Calculated properties

Task: estimate the LAK on r²SCAN geometries result for an H atom (of a hydroxyl; nearest O at 0.981 and 2.05 Å; its O has Ga at 2.03 Å (which has 5 O), In at 2.08 Å (4 O)) at interstitial H (charge +1; as a hydroxyl; nearest metals Ga at 2.4 Å, In at 2.7 Å, Ga at 2.8 Å, Zn at 2.9 Å and In at 3.5 Å) in underdense amorphous InGaZnO4 of density 5.53 g/cm³ (remark: such values missed their lab check, which had only other elements; a learned potential made the glass).
Answer: quadrupole coupling C_Q of ²H 0.252 MHz and field-gradient asymmetry η 0.09

Task: estimate the r²SCAN+rVV10 result for (benzene)(1,3-cyclohexadiene)ruthenium adsorbed on a full inhibitor layer of acetylacetone (enol) (bound by Hacac → C5H7O2* + ½ H2; 3.4 per nm²) on bare TiN(100) surface (cell footprint 1.78 nm²) (remark: not checked against measurements; its electronic state is in doubt).
Answer: molecular adsorption energy (negative if bound) -0.61 eV

Task: estimate the rev-vdW-DF2 result for an ordered monolayer of the phosphonic acid C4H11O3P (R-PO(OH)2 → RPO3H* + ½ H2, R = butyl) on clean W(110) single-crystal surface (remark: not checked against measurements; a small difference, which magnifies errors).
Answer: reaction energy per added molecule (on going from 3.54 to 4.04 per nm², negative if favourable) -3.2 eV and reaction energy per added molecule (on going from 4.04 to 4.72 per nm², negative if favourable) -3.8 eV

Q: What does r²SCAN+rVV10//rev-vdW-DF2 give for adsorbed Co(PF3) on Si-terminated CoSi2(111) (remark: the same calculation in rev-vdW-DF2 missed its lab check)?
A: The formation energy (against Co(s), HF(g), PH3(g) and H2(g)) is -3.55 eV.

Q: What does ωB97M-V without VV10//ωB97X-D3(BJ) give for gaseous [TaF5]2 (name: tantalum pentafluoride dimer) (remark: not checked against measurements)?
A: The mean static electronic polarizability is 11.6 Å³.

Task: estimate the rev-vdW-DF2 result for the elementary step RhO(CH2CHCHCH2)* + * → Rh(CH2CHCHCH2)* + O* on Rh(111) (remark: this method puts whole depositions too far uphill).
Answer: reaction energy (each species adsorbed separately) -0.16 eV

Task: estimate the PBE0-D3(BJ)//ωB97X-D3(BJ) result for the gas-phase ion-pair dissociation e⁻ + WF3(NH2) → WF2(NH2)⁺ + F⁻ + e⁻ (remark: not checked against measurements; a ground state's spin is unsure).
Answer: thermochemical threshold energy at 0 K 9.48 eV

Task: estimate the r²SCAN with half a core hole result for an O atom (neighbours Ga at 1.85 Å (which has 4 O), Ga at 1.88 Å (3 O), Zn at 2.01 Å (5 O); 2.78 Å from the defect) at an O vacancy (charge 0; the missing O was bonded to 1 In, 1 Ga and 1 Zn; nearest metals Ga at 1.4 Å, In at 1.8 Å, Zn at 2.5 Å, In at 3.5 Å and In at 3.5 Å) in amorphous indium gallium zinc oxide with an atomic ratio of In:Ga:Zn = 1:1:4 (spectrum broadened by 1 eV, photon energies calibrated using the experimental ZnO peak) (remark: such values missed their lab check; a learned potential made the glass).
Answer: onset of the O K-edge absorption (where the cross-section reaches 0.25 Mb) 531.75 eV, centroid of the O K-edge absorption (over 528 to 548 eV) 538.95 eV, peak energy of the O K-edge absorption (1st of 2 peaks) 537.0 eV and peak energy of the O K-edge absorption (2nd of 2 peaks) 545.2 eV

Q: What does transition-state theory on HSE06-D3(BJ)//r²SCAN+rVV10 give for the etch step (*Si)SiCl3 + HCl(g) → *SiH + SiCl4(g) (HCl breaking the last Si-Si back bond; once the site has reacted with 2 HCl) on (2×1) Si(100) with Cl on every dimer atom, one each (simulation cell with a 1.18 nm² cross-section parallel to the surface) (remark: r2SCAN+rVV10 missed its lab check on barriers; a higher saddle may lie on the way; a lower path may exist; includes the strain of a crowded layer; other bonds change too)?
A: The log10 of the rate of crossing the barrier in s⁻¹ (from the gas at 1 Torr, per free site, 25 °C) is -23.9, the log10 of the rate of crossing the barrier in s⁻¹ (from the gas at 1 Torr, per free site, 250 °C) is -12.4, the log10 of the rate of crossing the barrier in s⁻¹ (from the gas at 1 Torr, per free site, 600 °C) is -6.2, the log10 of the rate constant of crossing the barrier in s⁻¹ (from the adsorbed state, 25 °C) is -18.1 and the log10 of the rate constant of crossing the barrier in s⁻¹ (from the adsorbed state, 250 °C) is -5.7.

Task: estimate the one-shot HSE06 on r²SCAN+rVV10 orbitals and geometries result for an unsupported (-111) nanosheet comprising 4 cationic layers of m-ZrO2 (P21/c) (uncovered surfaces) (remark: not checked against measurements; the k-mesh can miss a band edge).
Answer: ionisation energy (mean of both faces) 7.59 eV, electron affinity (mean of both faces) 2.43 eV and calculated band gap (counting any surface states) 5.16 eV

Task: estimate the r²SCAN+rVV10 result for graphene-supported Al_5 cluster (lowest-energy structure found, unreacted with the surface) (remark: this method missed its lab check; a larger cell may hold a lower, longer shape).
Answer: binding energy per atom against isolated adatoms (positive if bound) 0.97 eV, energy to detach one atom as an isolated adatom 1.90 eV, energy per atom relative to the bulk metal 1.76 eV, binding energy per atom against free atoms (positive if bound) 1.98 eV and energy to split into adsorbed clusters of 3 and 2 atoms 3.08 eV

Task: estimate the ωB97M(2)//PBE0-D3(BJ) result for the gas-phase reaction SiI3OC(CH3)(CHC(CH3)(O)) → CH3C(O)CHCCH2 + SiI3OH (remark: not checked against measurements).
Answer: reaction enthalpy at 298 K 137.2 kJ/mol

Task: estimate the ωB97M-V//r²SCAN+rVV10 result for the reaction SiH2Cl2(g) → SiHCl2* + H* (dissociative adsorption) at two neighbouring atoms of a step's edge (bare C and bare C) on otherwise hydrogen-terminated 4H-SiC(0001) surface with steps one bilayer high (cell cross-section 2.62 nm² parallel to the surface) (remark: r2SCAN+rVV10 missed its lab check on barriers; a spin crossing wasn't calculated).
Answer: activation barrier (from the adsorbed state) 0.36 eV, transition-state energy (relative to the separated reactants) -0.01 eV, reverse barrier 4.14 eV and overall barrier (largest rise from any state to a later one) 0.36 eV

Task: estimate the DFT-PBEsol result for interstitial fluorine in an amorphous Al2O3 stack between TaN(001) electrodes, enriched by 4.8 O per nm² (distance to the outermost electrode plane 2.0 Å, interface 1, sheet density 8.0×10¹³ cm⁻²) (remark: one site in one model; not checked against measurements).
Answer: formation energy at the electrode's Fermi level (against F2 molecules) -2.85 eV

Task: estimate the ωB97M-V//ωB97X-D3(BJ) result for gas-phase fragmentation of the IrO2I2⁻ anion to I⁻ and neutral IrO2I (remark: not checked against measurements).
Answer: dissociation energy at 0 K 1.55 eV

Task: estimate the ωB97M-V/SMD//B3LYP-D4 result for acid hydrolysis of the Si–N bond in the SiCN cluster model Si(NH2)3-NHSi(CH3)3 by aqueous H3O⁺ (3 additional explicit water molecules, 1 M etchant, associative mechanism) (remark: this method missed its lab check; the vibrations don't confirm a saddle).
Answer: electronic energy of the sixth transition state relative to the separated reactants (Si-N breaks) -110.4 kJ/mol

Q: What does r²SCAN-D4//rev-vdW-DF2 give for solid Zr(C5Me5)(iPr-famd)Cl2 (molecular crystal, space group P212121, 4 formula units per primitive cell, an ordered model of a disordered crystal) (remark: the same calculation in rev-vdW-DF2 missed its lab check on differences between like compounds)?
A: The static sublimation energy (no vibrations) is 116.7 kJ/mol, the sublimation enthalpy at 298 K (estimated as the static energy minus 2RT) is 111.8 kJ/mol and the D4 dispersion part of the static sublimation energy is 71.3 kJ/mol.

Task: estimate the r²SCAN with a full core hole result for an O atom (of a hydroxyl; neighbours Ga at 1.86 Å (which has 4 O), Zn at 1.91 Å (4 O); H at 1.005 Å; 1.0 Å from the defect) at interstitial H (charge +1; as a hydroxyl; nearest metals Zn at 2.4 Å, Ga at 2.5 Å, Zn at 2.6 Å, Zn at 2.8 Å and Zn at 2.9 Å) in amorphous In-Ga-Zn oxide (In:Ga:Zn = 1:3:6) (remark: such values missed their lab check; a learned potential made the glass).
Answer: shift of the onset of the O K-edge absorption (relative to the same atom without the defect) 2.02 eV and shift of the centroid of the O K-edge absorption (relative to the same atom without the defect) 1.11 eV

Task: estimate the DFT-PBEsol result for amorphous NiSi (a-NiSi) (structure obtained by quenching the liquid) (remark: a learned potential made the glass).
Answer: density 6.06 g/cm³ and volume change from the Pnma crystal with as many atoms (uncertain by 0.5 points or more) 0.5 %

Q: What does DFT (LDA) give for ZrO2 in the tetragonal P42/nmc structure with Sc replacing 6.25% of the cations, charge-balanced by vacancies on 1.56% of the O sites (in-plane cell vectors of the polar phase's (111) plane scaled by 0% biaxial strain, own orientation of lowest energy, one special quasi-random Zr30Sc2O63 cell) (remark: the same calculation in r2SCAN+rVV10 missed its lab check)?
A: The mean static permittivity (at fixed strain) is 38.7, the static permittivity normal to the film (at fixed strain, with its fourfold axis at about 55° to the film's normal) is 37.1, the lowest principal static permittivity (at fixed strain) is 21.2, the middle principal static permittivity (at fixed strain) is 47.1 and the highest principal static permittivity (at fixed strain) is 47.9.

Q: What does PBE0-D3(BJ)//ωB97X-D3(BJ) give for gaseous WF2Cl⁺ (triplet, cation of: chlorodifluorotungsten) (remark: the singlet is spin-contaminated, so the true gap may differ much; a ground state's spin is unsure)?
A: The electronic energy of the singlet relative to the triplet is 0.15 eV.

Q: What does r²SCAN+rVV10 give for a single Ru adatom on W(1 ML, pseudomorphic)/Ta(110) (remark: the added element's arrangement is assumed)?
A: The distance to the nearest W atom (at the easiest hop's saddle) is 2.34 Å, the height above the clean surface's outermost atom (at the easiest hop's saddle) is 1.78 Å, the Bader charge (at the easiest hop's saddle) is -0.58 e and the magnitude of its Hirshfeld spin moment (at the easiest hop's saddle) is 0.00 μB.

Task: estimate the rev-vdW-DF2//r²SCAN+rVV10 result for the ZrCl4 adsorption complex on an isolated two-dimensional MoS2 single layer (0.72 intact molecules per nm²) (remark: not checked against measurements).
Answer: adsorption energy (negative if bound) -0.42 eV

Q: What does ωB97M-V//ωB97X-D3(BJ) give for gaseous InMe2(vinyl) (name: dimethyl(vinyl)indium)?
A: The In 5p share of the extra electron's orbital in the relaxed anion is 52 %, the In 5s share of the extra electron's orbital in the relaxed anion is 18 %, the C 2p share of the extra electron's orbital in the relaxed anion is 12 %, the H 1s share of the extra electron's orbital in the relaxed anion is 5 %, the share of the extra electron's orbital in the relaxed anion that lies outside the free atoms' occupied shells is 9 % and the root-mean-square radius of the extra electron's orbital in the relaxed anion is 2.3 Å.